Computed values

the second transition state in the aqueous cleavage of the Ge-Ge bond of Ge(GeH3)(OH)2-GeH3 (a cluster model of germanium) by water (helped by NH3), 3 further explicit waters, etchant at 1 mol/L, associative path; at this point: Ge-Ge breaks / ωB97M-V/SMD//B3LYP-D4 / Ge-Ge Wiberg bond order (bond to the leaving group) 0.21 / intrinsic atomic orbital charge on the central Ge 1.26 e / intrinsic atomic orbital charge on the leaving Ge -0.35 e
a-Al2O3 with OH coverage of 7.2 nm⁻², surface Al atom (bonded to 5 O, and to N of the adsorbate; 1.9 Å below the adsorbate-free surface's top heavy atom) beside intact adsorbed benzotriazole, surface coverage 0.90 nm⁻² / r2SCAN on r2SCAN+rVV10 geometries (remark: one small patch, and a learned potential made the glass; the surface is metastable, as it has a lower form) / Bader charge of Al (ground state) 2.52 e / Bader charge of Al (with the core hole, counting its charge) 2.94 e
2-atom Ir cluster on bare bixbyite In2O3(111), putative ground state, reactive adsorption included / DFT (PBEsol) (remark: the same calculation in r2SCAN+rVV10 missed its lab check; it reacts with the surface, and a lower structure may well be missing) / binding energy per atom against isolated adatoms (positive if bound) 0.45 eV / energy per atom relative to the bulk metal 2.50 eV / binding energy per atom against free atoms (positive if bound) 5.88 eV
α-quartz SiO2(0001) with 9.7 geminal silanols per nm², etch step (*O)2SiF(OH) + HF(g) + HF(g) → (*O)SiF2(OH) + *OH + HF(g) (HF breaking the Si-O back bond, with a second HF as the proton's relay), 1.44 nm² cell / r2SCAN+rVV10 / zero-point correction to the co-adsorption energy of both molecules before reaction 0.17 eV / zero-point correction to the reaction energy (from the separated reactants to the separated products) 0.11 eV
amorphous Si3N4 with 4.3 F and 4.3 NH per nm², aniline adsorbed, 1.16 nm² cell / transition-state theory on rev-vdW-DF2//r2SCAN+rVV10 (remark: not checked against measurements; one patch of a glass that a learned potential made; the slab has a lower form) / Arrhenius activation energy of molecular desorption (250 °C) 0.71 eV / log10 of the rate constant of molecular desorption in s⁻¹ (150 °C) 9.9 / log10 of the rate constant of molecular desorption in s⁻¹ (250 °C) 11.6 / log10 of the rate constant of molecular desorption in s⁻¹ (350 °C) 12.6
Si (001) (2×1 phase, H-capped elsewhere), band of the rock of SiH2 bonded to C and Cl (mixed with the antisymmetric Si-C stretch of C bonded to four Si; skeletal bend at Si bonded to C, Cl and two Si; one mode per cell) at the reacting site after the step SiH2Cl2(g) → SiH2Cl* + Cl* (at the two atoms of one dimer (bare Si and bare C)), A_cell = 2.4 nm² / r2SCAN+rVV10 (remark: not checked against measurements; this method's intensities are noisy on Si and Ge, and weak ones by twofold or more; the product may have lower forms) / infrared intensity (per cell, field normal to the surface) 0.1 km/mol
hydrogenated amorphous silicon carbonitride (SiCN:H) with 21% H (modelled as Si46N32C26H28), one Ne atom, at one cell's bottleneck, in a ring of 6 Si, 3 C and 3 N atoms, centred 0.69 Å from the nearest atom of the undisturbed glass, closest contact Ne to H 2.15 Å / r2SCAN+rVV10 (remark: not checked against measurements; the glass is a bond-switching model; bonds of the glass change) / barrier to permeation (highest point of the easiest path through the glass, relative to the free gas) 1.73 eV / zero-point correction to the barrier to permeation 0.04 eV
Si vacancy near the interface of HfO2/SiO2 on Si0.75Ge0.25(001) strained to Si, 1.7 Å into the Si0.75Ge0.25 from interface 1, the upper (001) face of Si0.75Ge0.25 against SiO2, at a site bonded to 1 Ge + 3 Si / hybrid DFT (HSE06) (remark: one site in one model; a metastable level; a nearby site is lower; a lower state of another sort isn't counted; includes a wider rearrangement of the stack; this method missed its lab check) / vertical level above valence band of Si0.75Ge0.25 (charge 0 to -1) 0.58 eV / relaxation energy after the vertical transition (charge 0 to -1) 0.18 eV / vertical level above valence band of Si0.75Ge0.25 (charge -1 to 0) 0.21 eV / relaxation energy after the vertical transition (charge -1 to 0) 0.19 eV / mass-weighted displacement ΔQ between the charge states (0/-1) 2.6 amu^½ Å
Zn/Si co-substituted wurtzite GaN with cation-site fractions of 16.7% Zn and 16.7% Si, fully relaxed, single Ga32Zn8Si8N48 SQS / r2SCAN+rVV10 / effective coordination number of Ga 3.9 / mean bond length of Ga 1.935 Å / effective coordination number of Zn 3.9 / mean bond length of Zn 2.007 Å / effective coordination number of Si 3.9 / mean bond length of Si 1.772 Å
Si2W in I4/mmm, tetragonal, interstitial Ru atom / PBEsol on r2SCAN geometries (remark: not checked against measurements; may not be converged with the cell's size) / solution energy (against bulk Ru) 5.37 eV
amorphous-phase InGaZnO4, O atom (bonded to 1 In, 1 Ga and 1 Zn; 2.56 Å from the defect) at interstitial H (charge +1; as a hydroxyl; nearest metals Ga at 2.4 Å, Zn at 2.4 Å, Zn at 2.5 Å, Zn at 2.8 Å and Ga at 2.9 Å) / DFT (r2SCAN) (remark: not checked against measurements; a learned potential made the glass; without the cell's charged background, about 0.2 eV higher per unit of positive charge; with the core hole its sign may differ) / initial-state O 1s binding-energy shift (relative to its element's mean in the defect-free film) -0.20 eV / initial-state O 1s binding-energy shift (relative to the same atom without the defect) 0.08 eV
clean W(110) surface, reaction C6H6N* + H2O → aniline + OH* at a full inhibitor layer of aniline (bound by aniline → C6H6N* + ½ H2; 2.0 per nm²), 10 Pa gas pressure, 1.48 nm² cell / transition-state theory on r2SCAN+rVV10 (remark: this method missed its lab check on layers' densities and losses; a higher saddle may lie on the way; includes a rearrangement of the surface; the saddle covers only part of the step; the top comes before the co-reactant splits) / log10 of the net rate per site in s⁻¹, ignoring competing reactions (150 °C) -14.5 / log10 of the net rate per site in s⁻¹, ignoring competing reactions (250 °C) -10.0 / log10 of the net rate per site in s⁻¹, ignoring competing reactions (350 °C) -7.2 / log10 of the net rate per site in s⁻¹, ignoring competing reactions (450 °C) -5.2
amorphous In-Ga-Zn-O (In:Ga:Zn = 3:1:1), O atom (bonded to 3 In and 1 Ga; 3.37 Å from the defect) at an O vacancy (charge +2; the missing O was bonded to 2 In and 2 Zn; nearest metals Zn at 2.2 Å, In at 2.4 Å, In at 2.5 Å, Zn at 2.7 Å and Ga at 3.4 Å) / DFT (r2SCAN) (remark: not checked against measurements; a learned potential made the glass; without the cell's charged background, about 0.2 eV higher per unit of positive charge; with the core hole its sign may differ) / initial-state O 1s binding-energy shift (relative to its element's mean in the defect-free film) 0.67 eV / initial-state O 1s binding-energy shift (relative to the same atom without the defect) 0.25 eV
bare (111) surface of Cu2O, ordered monolayer of the alcohol C8H18O (R-OH → RO* + H*, R = octyl, H* on a surface anion), molecular coverage 4.84 nm⁻², 3 per periodic cell / rev-vdW-DF2 (remark: a non-stoichiometric surface may be more stable; not every molecule is bonded to the surface; protons moved, so the layer isn't quite the equation's product; includes a rearrangement of the surface) / number of gauche bonds in the tails 0 per cell / mean number of bonds to the surface 0.67 per molecule / mean bond length from the molecule's O to the surface's Cu 1.94 Å
bare Mo(110), C atom (in CH3; bonded to 3 H, and to 3 Mo of the surface) of reacted SiMe3(NMe2) (split into C4H12NSi (on Mo) and CH3 (on Mo)), coverage 0.89 per nm² / r2SCAN+rVV10 (remark: other products may be lower) / shortest bond length C-H 1.11 Å / longest bond length C-H 1.13 Å / shortest bond length C-Mo (to the surface) 2.28 Å / longest bond length C-Mo (to the surface) 2.48 Å / height above the adsorbate-free surface's top heavy atom 1.7 Å
VSi2 in P6222, (10-13) surface, outer planes as cut: Si/V2/Si/Si2 at depths of 0.0/0.3/0.7/1.0 Å / r2SCAN+rVV10//rev-vdW-DF2 (remark: not checked against measurements) / surface energy (at mid-range chemical potentials) 3.1 J/m²
InF3 bulk phase in R-3c, etch reaction InF3(s) + 2 Hacac(g) → InF(acac)2(g) + 2 HF(g) / RPBE//r2SCAN+rVV10 (remark: only r2SCAN+rVV10 has a lab check's verdict) / overall reaction energy per atom removed 1.26 eV
B3 AlP, Sb-for-P substitution, uncharged / r2SCAN + T-matrix and Boltzmann transport (remark: this method missed its lab check) / threshold defect concentration (lowering the lattice thermal conductivity at 300 K by 10%) 3.1e+18 cm⁻³ / threshold defect concentration (lowering the lattice thermal conductivity at 300 K by 50%) 6.5e+19 cm⁻³
free pair of neutral argon and zinc atoms, head-on approach along the lowest potential curve found, at the stated c.m. energy / scalar-relativistic MP2 (remark: not checked against measurements) / distance of closest approach (at 1 eV) 2.310 Å / distance of closest approach (at 3 eV) 1.913 Å / distance of closest approach (at 10 eV) 1.538 Å / distance of closest approach (at 30 eV) 1.248 Å / distance of closest approach (at 100 eV) 0.948 Å / distance of closest approach (at 300 eV) 0.711 Å
interstitial H in amorphous In-Ga-Zn oxide (In:Ga:Zn = 5:1:3), 168-atom sample no. 1 / HSE06 (relaxed in HSE06) + transition-state theory with r2SCAN prefactors (remark: a learned potential made the glass; the activation energy is too high, to judge by measurements) / activation energy of the defect's diffusivity (charge +1, 100 to 400 °C) 1.15 eV / log10 of the diffusivity's Arrhenius prefactor in cm²/s (charge +1, 100 to 400 °C) -1.5
gas-phase ion-pair formation e⁻ + Al(NMe2) → Al⁺ + NMe2⁻ + e⁻ / r2SCAN-D4//ωB97X-D3(BJ) (remark: not checked against measurements) / thermochemical threshold energy at 0 K 9.29 eV
bare Ru(0001) versus amorphous Si3N4 with 4.3 NH2 and 4.3 NH per nm², initial uptake of bis(ethylcyclopentadienyl)ruthenium after the inhibitor aniline (100 Pa; a full layer wherever it stays), precursor at 10 Pa / transition-state theory on r2SCAN+rVV10 (no better than guessing on published processes) (remark: this method missed its lab check on sticking probabilities; first steps on ideal surfaces, not a film's selectivity; one patch of a glass that a learned potential made; the slab has a lower form; this approach missed its lab check on selectivity; uptake on Ru(0001) may be too high; uptake on Si3N4 is rough) / log10 of the uptake rate on Ru(0001) over that on Si3N4 (150 °C) 24.2 / log10 of the uptake rate on Ru(0001) over that on Si3N4 (250 °C) 20.6 / log10 of the uptake rate on Ru(0001) over that on Si3N4 (350 °C) 18.1
product complex of the gas-phase ligand exchange ScCp3 + AlH3 → ScHCp2 + AlH2Cp, singlet state / PW6B95-D3(BJ)//ωB97X-D3(BJ) (remark: not checked against measurements) / enthalpy at 298 K relative to the separated reactants -142.6 kJ/mol
surface decomposition of CH2C(C)CH2* to CH2C(C)CH* + H* on the Al termination of RuAl(100) / harmonic transition-state theory on RPBE//rev-vdW-DF2 / log10 of the forward rate constant in s⁻¹ (200 °C) -6.2 / log10 of the forward rate constant in s⁻¹ (300 °C) -2.8 / log10 of the forward rate constant in s⁻¹ (400 °C) -0.4 / log10 of the backward rate constant in s⁻¹ (300 °C, per site at unit coverages) 9.5